First-principles data

Crystal & Symmetry & System & Method & Remark & Surface formation energy [J m⁻²] \\
\hline
cubic Y-Ru-Rh-Sn compound YRuRhSn & F-43m, #216 & (110) face, thickness t = 4.6 Å & PET-MAD-S 1.6 (machine-learned potential) & - & 1.3 \\
hexagonal Hf$_{6}$GeAs$_{2}$ & P-62m, #189 & (10-10) face, thickness t = 12.4 Å & HSE12s & doubtful: it includes the strain energy of another functional's geometry & 1.7 \\
tetragonal Ta-Mo compound TaMo$_{2}$ & P4/mmm, #123 & (110) face, thickness t = 4.5 Å & SevenNet-0 (machine-learned potential) & - & 2.2 \\
monoclinic iridium nickel oxide IrNiO$_{4}$ & P2/c, #13 & (001) face, thickness t = 5.0 Å & PET-OMat-S (machine-learned potential) & - & 1.1 \\
orthorhombic iron nickel boride Fe$_{2}$NiB & Pnma, #62 & (010) face, thickness t = 9.8 Å & DFT-LDA & doubtful: it includes the strain energy of another functional's geometry & 3.6 \\
MnRhSb & F-43m & (110) surface, 6.4 Å film & DFT (PBEsol) & - & 1.5 \\
orthorhombic manganese rhodium germanide Mn$_{2}$Rh$_{3}$Ge & Cmmm, #65 & (010) face, thickness t = 12.8 Å & PET-OMat-S (machine-learned potential) & - & 1.4 \\
CoPTe & P213 & (001) surface, 8.6 Å film & PET-OMat-S (machine-learned potential) & - & 0.7 \\
ZrIr2Si & Cmcm & (001) surface, 13.8 Å film & DFT (PBEsol) & - & 3.1 \\
tetragonal ThPt$_{2}$B$_{2}$C & I4/mmm, #139 & (100) face, thickness t = 7.6 Å & DFT (PBEsol) & - & 2.3 \\
monoclinic cesium gold fluoride CsAu$_{2}$F$_{7}$ & C2/c, #15 & (001) face, thickness t = 6.3 Å & PET-MAD-S 1.6 (machine-learned potential) & - & 0.1 \\
Nb4VIr5 & P4/mmm & (110) surface, 6.0 Å film & r2SCAN+SOC & - & 2.9 \\
tetragonal Ni-Cu compound Ni$_{2}$Cu & I4$_{1}$/amd, #141 & (101) face, thickness t = 10.3 Å & vdW-DF2 & doubtful: it includes the strain energy of another functional's geometry & 1.8 \\
tetragonal sodium silver indium telluride NaAgIn$_{2}$Te$_{4}$ & I-42m, #121 & (100) face, thickness t = 6.4 Å & HSE06 hybrid DFT & - & 0.5 \\
orthorhombic Ba-Pb compound Ba$_{2}$Pb & Pnma, #62 & (001) face, thickness t = 21.2 Å & vdW-DF-cx & doubtful: it includes the strain energy of another functional's geometry & 0.8 \\
AlB2As3 & I-4m2 & (100) surface, 3.5 Å film & DFT (PBEsol) & - & 0.7 \\
hexagonal Mo-Ru compound MoRu$_{7}$ & P-6m2, #187 & (11-20) face, thickness t = 5.4 Å & PET-MAD-S 1.6 (machine-learned potential) & - & 3.4 \\
L12 ZrPt3 & Pm-3m & (111) surface, 9.2 Å film & r2SCAN meta-GGA & - & 1.9 \\
chalcopyrite GaAlAs$_{2}$ & I-42d, #122 & (110) face, thickness t = 18.0 Å & DFT (PBEsol) & - & 0.8 \\
orthorhombic magnesium zinc oxide MgZnO$_{2}$ & Pna2$_{1}$, #33 & (100) face, thickness t = 11.3 Å & rigid-ion Morse (force field) & - & 1.2 \\
hexagonal MgCN$_{2}$ & P6$_{3}$/mmc, #194 & (11-20) face, thickness t = 4.9 Å & WC & doubtful: it includes the strain energy of another functional's geometry & 1.0 \\
tetragonal Y-Pd-Zn compound Y$_{3}$PdZn$_{2}$ & P4/mmm, #123 & (110) face, thickness t = 7.5 Å & r2SCAN+SOC & - & 1.2 \\
tetragonal Hf-Ti-Rh compound Hf$_{5}$TiRh$_{4}$ & P4/mmm, #123 & (101) face, thickness t = 9.6 Å & DFT (PBEsol) & - & 2.5 \\
HfGe & Fm-3m & (001) surface, 5.4 Å film & r2SCAN+SOC & - & 1.1 \\